Compound, Case, Functional, Remark, O 1s XPS binding energy shift (initial-state approximation) referenced to the mean of all O sites in the defect-free film [eV], Change in the atom's initial-state O 1s binding energy on introducing the defect [eV]
amorphous In-Ga-Zn oxide (In:Ga:Zn = 1:1:2), "O atom (neighbours Zn at 1.88 Å (which has 4 O), Zn at 1.88 Å (4 O), Zn at 1.94 Å (4 O); 3.63 Å from the defect) at an O vacancy with one H 4.8 Å away (charge -1; as H on metal; the missing O was bonded to 1 In and 2 Zn; the metals nearest to the vacant site are In at 1.4 Å, Zn at 2.0 Å, Zn at 2.5 Å, Zn at 3.1 Å and Zn at 3.3 Å)", r²SCAN, "not checked against measurements; a learned potential made the glass; metals trap two of the electrons, and in HSE06 such forms are almost never as stable as charge +1; without the cell's charged background, about 0.2 eV higher per unit of positive charge; with the core hole its sign may differ", -0.88, -0.76
amorphous phase of In-Ga-Zn-O with 3:1:1 cation stoichiometry, "O atom (bonded to 2 In and 1 Ga; 2.15 Å from the defect) at interstitial H (charge -1; as H on metal; nearest metals In at 1.8 Å, In at 1.9 Å, In at 3.1 Å, In at 3.3 Å and Ga at 3.4 Å)", r²SCAN, "not checked against measurements; a learned potential made the glass; usually not the lowest form at this charge; without the cell's charged background, about 0.2 eV higher per unit of positive charge; with the core hole its sign may differ", -0.13, -0.35
amorphous In-Ga oxide (In:Ga = 3:1), "O atom (bonded to 2 In and 1 Ga; 2.65 Å from the defect) at an O vacancy holding one H (charge +1; as H on metal; the missing O was bonded to 3 In and 1 Ga; nearest metals Ga at 2.0 Å, In at 2.1 Å, In at 2.2 Å, In at 2.4 Å and In at 3.6 Å)", r²SCAN, "not checked against measurements; a learned potential made the glass; without the cell's charged background, about 0.2 eV higher per unit of positive charge; with the core hole its sign may differ", -0.19, 0.25
amorphous In-Ga-Zn oxide (In:Ga:Zn = 5:1:3), "O atom (bonded to 2 In and 2 Zn; 3.24 Å from the defect) at interstitial H (charge -1; as H on metal; nearest metals Zn at 1.7 Å, In at 1.9 Å, Zn at 2.5 Å, Ga at 2.9 Å and In at 3.2 Å)", r²SCAN, "not checked against measurements; a learned potential made the glass; usually not the lowest form at this charge; without the cell's charged background, about 0.2 eV higher per unit of positive charge; with the core hole its sign may differ", 0.12, -0.04
a-InGaO (In:Ga = 1:5), "O atom (bonded to 3 Ga; 3.23 Å from the defect) at an O vacancy (charge +2; the missing O was bonded to 3 Ga; nearest metals Ga at 2.1 Å, Ga at 2.5 Å, Ga at 2.8 Å, Ga at 3.1 Å and Ga at 3.2 Å)", r²SCAN, "not checked against measurements; a learned potential made the glass; without the cell's charged background, about 0.2 eV higher per unit of positive charge; with the core hole its sign may differ", 0.37, 0.04
amorphous In-Ga-Zn oxide (In:Ga:Zn = 3:1:2), "O atom (bonded to 1 In, 1 Ga and 1 Zn; 2.79 Å from the defect) at an O vacancy (charge +2; the missing O was bonded to 4 In; nearest metals In at 2.3 Å, In at 2.4 Å, In at 2.5 Å, In at 2.6 Å and Ga at 3.5 Å)", r²SCAN, "not checked against measurements; a learned potential made the glass; without the cell's charged background, about 0.2 eV higher per unit of positive charge; with the core hole its sign may differ", 0.26, 0.54
non-crystalline InGaZnO4 formed by cooling at 270 kelvin per picosecond, "O atom (neighbours Ga at 1.84 Å (which has 4 O), Zn at 1.99 Å (4 O), Zn at 2.04 Å (4 O); 1.84 Å from the defect) at an O vacancy with one H 4.0 Å away (charge +1; as H on metal; the missing O was bonded to 1 In and 2 Zn; the metals nearest to the vacant site are Zn at 1.8 Å, In at 2.2 Å, Zn at 2.3 Å, In at 2.8 Å and Ga at 3.1 Å)", r²SCAN, "not checked against measurements; a learned potential made the glass; includes a lasting rearrangement of the glass; without the cell's charged background, about 0.2 eV higher per unit of positive charge; with the core hole its sign may differ", 0.14, 0.65
amorphous phase of In-Ga-Zn-O with 2:3:1 cation stoichiometry, "O atom (bonded to 1 In and 2 Ga; 4.00 Å from the defect) at interstitial H (charge +1; as a hydroxyl; nearest metals Ga at 2.4 Å, Ga at 2.5 Å, Ga at 3.2 Å, Ga at 3.2 Å and In at 3.5 Å)", r²SCAN, "not checked against measurements; a learned potential made the glass; includes a lasting rearrangement of the glass; without the cell's charged background, about 0.2 eV higher per unit of positive charge; with the core hole its sign may differ", -0.43, 0.13